Calculated properties

Within DFT-r2SCAN, magnesium hafnium nitride (MgHfN2) (No. 166) is found to have an occupation n_5d per Hf atom of 2.1, an occupied Hf 5d band center relative to the valence band maximum of -3.37 eV, an occupation n_2p per N atom of 4.5 and an occupied N 2p band center relative to the valence band maximum of -2.55 eV.